Simulation summary

When the point defect Pb_In in ordered In₀.₂₅Al₀.₇₅P (space group P-43m) (an ordered alloy) is calculated with HSE06 hybrid DFT (remark: spin-orbit coupling matters here, and is left out; a lower state may be missing; the host's gap may be too narrow; this method missed its lab check), the (1+/0) charge transition level above the VBM is 1.81 eV, the (1+/0) charge transition level below the CBM is 0.59 eV, the (0/1-) charge transition level above the VBM is 2.22 eV and the (0/1-) charge transition level below the CBM is 0.19 eV.
We ran DFT (PBEsol) on the band of the scissor of NH2 bonded to Si (the lower in wavenumber of 2 such; one mode per cell) at the reacting site after the step N-H* + N-Hf(NH2)3* → (N)2Hf(NH2)2* + NH3 (earlier: HfCl4 binds at N-H and loses Cl as HCl, then NH3 replaces the grafted group's Cl with NH2, releasing HCl (three times)) on (0001)-oriented β-Si₃N₄ with 6.0 NH₂ and 6.0 NH surface species per nm² (1.5 nm² cell) (remark: such values missed their lab check in r2SCAN+rVV10; the product may have lower forms) and found that its harmonic frequency is 1438 cm⁻¹.
We ran RPBE on rescaled r²SCAN geometries on interstitial C paired with interstitial H in Co (cobalt metal) (space group Fm-3m) (108-site supercell) (remark: not checked against measurements) and found that its maximum binding energy among the configurations examined (attraction positive) is 0.031 eV.
When the etch step *AlBr + HBr(g) → *AlBr-Br + H (on 1 O), where Br is shared with Al (HBr splitting its H-Br bond; once the site has reacted with 1 HBr) on pristine (1-102) facet of α-Al₂O₃ (1.22 nm² cell) is calculated with HSE06-D3(BJ)//r²SCAN+rVV10, the calculated initial thin-slab band gap including surface states is 5.42 eV, the pre-reaction highest occupied energy level of the slab with respect to vacuum is -7.56 eV, the E_LUMO − E_vac of the slab before reaction is -2.14 eV, the calculated electronic band gap of the thin slab model at the end of the step, including surface states, with any evolved gas removed is 5.69 eV, the highest occupied energy level of the slab relative to vacuum after the reaction step and removal of any gaseous product is -7.60 eV and the lowest unoccupied eigenvalue of the reacted slab, referenced to the vacuum level, with no gas-phase products present is -1.91 eV.
We ran PBEsol on HSE06 geometries on the Ge_Al–O_N pair in wurtzite aluminium nitride (space group P6₃mc) (charge +1, spin 1/2, about Cs symmetry, nucleus: Ge with 3 N at 1.89 to 1.90 Å, part of the defect and with the most spin) (remark: this charge is never the stable one; the isotropic part lacks core polarization) and found that its isotropic ⁷³Ge hyperfine constant is -523 MHz and its anisotropic ⁷³Ge hyperfine coupling constant b (A∥ = a + 2b) is -18.6 MHz.
When a C vacancy with added 2 H near the interface of SiO2 on the polar faces of 4H-SiC (3.8 Å into the 4H-SiC from interface 1, the Si face, (0001), of 4H-SiC against SiO2) is calculated with HSE06 hybrid DFT (remark: one site in one model; this method missed its lab check), the A_iso(29Si) of the atom with the highest spin population, q = -1 is -177.9 MHz.
When an added F atom (bonded to 1 Hf at 2.11 Å and 1 Zr at 2.16 Å with an angle of 125°; 0.7 Å into the orthorhombic Hf0.5Zr0.5O2 from the interface) at an O vacancy with added F (charge -1; 0.7 Å into the orthorhombic Hf0.5Zr0.5O2 from the interface) in a stack of orthorhombic Hf₀.₅Zr₀.₅O₂(100)/amorphous SiO₂ stack is calculated with HSE06 ΔSCF (remark: atoms' shifts narrowly missed their lab check; one small model of the interface; the alloy is an ordered stand-in), the core-level F 1s binding energy (from the valence band maximum of orthorhombic Hf0.5Zr0.5O2, calibrated to one measured line) is 681.85 eV.
We ran harmonic transition-state theory on rev-vdW-DF2 on the reaction MoO(acac)2* → Mo(acac)2* + O* on Mo(111) (acac: acetylacetonate) (remark: this method missed its lab check on barriers) and found that its log10 of the rate constant of the forward reaction in s⁻¹ at 200 °C is 6.0, its log10 of the rate constant of the forward reaction in s⁻¹ at 300 °C is 7.2, its log10 of the rate constant of the forward reaction in s⁻¹ at 400 °C is 8.0 and its log10 of the reverse rate constant in s⁻¹ at 300 °C, per site at unit coverages is 6.6.
We ran RPBE//rev-vdW-DF2 on the surface step SiI₂OCH(CH₂N(CH₃)₂)(CH₃)* → dmap* + SiI₂* on the Ni/Si-terminated NiSi(010) surface (axes b < a < c) (dmap: 1-dimethylamino-2-propoxide) (remark: the surface itself rearranges; may include a sideways shift of the top layer, which this method favours) and found that its activation energy from the adsorbed reactant is 0.41 eV.
When adsorbed SiH₃N(CH₃)₂ on the Si-terminated CoSi₂(111) slab with a preadsorbed acac coverage of 3.4 nm⁻² (1.49 nm² cell, acac: acetylacetonate) is calculated with optB88-vdW//rev-vdW-DF2 (remark: the same calculation in rev-vdW-DF2 missed its lab check on clean surfaces; the surface itself rearranges; the layer rearranges into a lower form than its reference; an adsorbed state may be short-lived; it may split as it lands; the layer has a lower arrangement that the search missed; the clean surface's cell may differ in width; it binds differently on the clean surface), the shift in adsorption energy vs. the clean surface (positive if weaker) is 0.58 eV.
We ran r²SCAN+rVV10 on the band of the symmetric C-H stretch of CH3 bonded to Hf (one mode per cell) at the reacting site after the step O-H* + HfCp2Me2 → O-Hf(C5H5)2Me* + CH4 on α-cristobalite SiO2(101) with 4.9 single silanols per nm² (1.6 nm² cell) (remark: the product may have lower forms) and found that its bond length averaged over the stretching bonds is 1.098 Å and its Cartesian IFC between the bonded atoms in the bond direction is 29.3 eV/Å².
We ran optB88-vdW//rev-vdW-DF2 on the dissociation of adsorbed CF₃CHO into adsorbed CF₃CO and H on N-precovered Ir(111) (3.9 N atoms per nm²) (1.03 nm² cell) (remark: not checked against measurements) and found that its reaction energy with each species adsorbed separately is -0.46 eV.
We ran r²SCAN molecular dynamics on one impact of a neutral 50 eV Ar atom on clean Ge(100) surface with the p(2×2) buckled-dimer reconstruction (incident along the normal, aimed at a point 0.1 Å from the highest Ge atom, on a line that passes 0.10 Å from Ge at the top and 1.87 Å from Ge 1.6 Å below the top, slab at 0 K, depths below the host's highest atom, negative above it) (remark: one trajectory, not a mean) and found that its potential energy change at 33.7 fs is 3.79 eV, its potential energy change at 47.5 fs is 4.90 eV, its potential energy change at 62 fs is 13.57 eV, its potential energy change at 102.4 fs is 13.84 eV and its potential energy change at 434.3 fs is 13.31 eV.
We ran RPBE on r²SCAN geometries on La on W's site in amorphous W2C (mean over sites) (remark: not checked against measurements; a learned potential made the glass; some hops end in hardly any well; only 1 site gave a value; sites were chosen for an easy hop of the host's atom) and found that its vacancy-mediated migration barrier into an adjacent W vacancy is 0.24 eV.
We ran r²SCAN+rVV10 on the etch step (*Si)2(*SiF)SiF + Cl2(g) → (*Si)2SiClF + *SiClF (Cl2 breaking the Si-Si dimer bond) on (2×1) Si(100) with one fluorine atom chemisorbed on each atom of the surface dimers (1.18 nm² cell) (remark: not checked against measurements) and found that its ΔE_ads prior to reaction (< 0 when bound) is -0.23 eV.
We ran HSE06 hybrid DFT on the Nb_Hf–V_O pair in monoclinic hafnium(IV) oxide (charge +2, spin 1/2, on the O site with 3 Hf at a mean 2.08 Å, about C1 symmetry, nucleus: O with 3 Hf at 2.17 to 2.24 Å and 1 Nb at 2.18 Å, 2.18 Å from the atom with the most spin) and found that its ¹⁷O A-tensor eigenvalue of smallest magnitude is -4.46 MHz, its ¹⁷O A-tensor eigenvalue of intermediate magnitude is -4.53 MHz, its ¹⁷O HFC principal value A_ii (greatest in magnitude) is -11.4 MHz and its core spin-polarisation contribution to A_iso(¹⁷O) is 1.23 MHz.
When F on N's site next to S on N's site in wurtzite GaN (space group P63mc) (in its lowest form at each charge) is calculated with r2SCAN meta-GGA (remark: the pair may not be bound; not checked against measurements), the Ω_rel for q = +3 with E_F at the valence-band maximum is 21.1 Å^3, the relaxation volume in charge state +3 with the Fermi level at the conduction band minimum is 38.3 Å^3, the rate of change of the formation energy with equibiaxial tensile strain in (001), charge +3, Fermi level at the top of the valence band is -504 meV/%, the dE_f/dε for uniaxial stress ∥ [100] (ε > 0 in tension, q = +3, E_F = E_VBM, min. over orientations) is -172 meV/% and the max ∂E_form/∂ε for [100] uniaxial stress, tension positive, maximum taken over orientations, charge state q = +3, ε_F = VBM is -169 meV/%.
When the reaction AlCl₃* → AlCl₂* + Cl* on Al-terminated Al₃Ti(110) precovered with 3.6 N(CH₃)₂ per nm² (1.4 nm² cell) is calculated with harmonic transition-state theory on RPBE//rev-vdW-DF2 (remark: the barrier may be too high, as the path starts above the reactants' lowest state; may be too fast, as any rise to the separated fragments isn't counted), the log10 of the rate constant of the forward reaction in s⁻¹ at 200 °C is -0.2, the log10 of the rate constant of the forward reaction in s⁻¹ at 300 °C is 2.1, the log10 of the rate constant of the forward reaction in s⁻¹ at 400 °C is 3.8 and the decadic logarithm of the reactive sticking coefficient at 300 °C in the absence of blocking by the layer is -15.4.
We ran PW6B95-D3(BJ)//ωB97X-D3(BJ) (ωB97X-V for some structures) on the gas-phase oxidative addition Ru(cymene) + HBr → RuH(cymene)Br (cymene: p-cymene) (remark: the same calculation in ωB97M-V missed its lab check on transition metals' reaction enthalpies) and found that its 298 K reaction enthalpy is -260.8 kJ/mol.
We ran RPBE on Ag substitution for Ti at the (113) TB of C54 TiSi₂ (one solute atom per 0.72 nm², with a the shortest axis and c the longest) (remark: not checked against measurements; may depend strongly on the coverage; the fracture surfaces are metastable) and found that its Rice-Wang change in work of separation per solute atom, solute left in its as-cleaved position (negative if embrittling) is -0.51 eV.
When the gas-phase reaction Ti(OH)₂I₂ + H₂O → Ti(OH)₃I + HI is calculated with transition-state theory with Eckart tunneling on ωB97M-V//ωB97X-D3(BJ) (remark: this method missed its lab check on rates), the log₁₀ of the second-order rate constant (cm³ molecule⁻¹ s⁻¹) in the infinite-pressure limit at 100 °C is -16.2, the log₁₀ of the second-order rate constant (cm³ molecule⁻¹ s⁻¹) in the infinite-pressure limit at 200 °C is -15.6, the log₁₀ of the second-order rate constant (cm³ molecule⁻¹ s⁻¹) in the infinite-pressure limit at 300 °C is -15.3 and the log₁₀ of the second-order rate constant (cm³ molecule⁻¹ s⁻¹) in the infinite-pressure limit at 400 °C is -15.0.
When Mo segregated at the Σ3 (112)[1-10] symmetric tilt grain boundary in fcc Cu (substituting on the most open Cu site, one solute atom per 0.63 nm²) is calculated with r2SCAN meta-GGA (remark: this method missed its lab check), the impurity segregation energy with respect to the substitutional position in bulk Cu (negative = attractive) is -0.22 eV.
When an O atom (bonded to 4 Zn; 3.33 Å from the defect) at an O vacancy (charge +2; the missing O was bonded to 1 Ga and 3 Zn; nearest metals Zn at 2.3 Å, Zn at 2.4 Å, Zn at 2.6 Å, Ga at 3.0 Å and Zn at 3.4 Å) in amorphous multicomponent oxide with In, Ga and Zn cations in a mole ratio of 2:1:3 is calculated with r2SCAN meta-GGA (remark: such values missed their lab check; a learned potential made the glass), the electric quadrupole coupling constant C_Q of the O-17 nucleus is 4.03 MHz and the quadrupolar asymmetry parameter η_Q is 0.88.
We ran TASK on the N-decorated V_O near the interface between the (001) face of monoclinic HfO₂ and amorphous SiO₂ (1.5 Å into the monoclinic HfO2 from interface 1) (remark: one site in one model; the same calculation in HSE06 missed its lab check) and found that its thermodynamic transition level ε(+2/0) referenced to the valence band maximum of monoclinic HfO₂ is 1.38 eV and its thermodynamic transition level ε(0/-1) referenced to the valence band maximum of monoclinic HfO₂ is 1.52 eV.